Computed values

According to LDA, a neutral S vacancy defect (next to 2 Mo and 1 Ti) in orthorhombic Mo3S6Se2Ti (space group #25) (24-atom cell) has a density of electronic states g(E) within roughly 0.4 eV on either side of the Fermi level of 0.246 states/eV per atom.

According to v2-sregTM, rhombohedral gadolinium nickelate (space group #167) has a density of electronic states g(E) within roughly 0.4 eV on either side of the Fermi level of 0.154 states/eV per atom, a degree of spin polarisation around E_F of 49.32 % and a largest single-site spin moment (m_max) of 6.799 μ_B.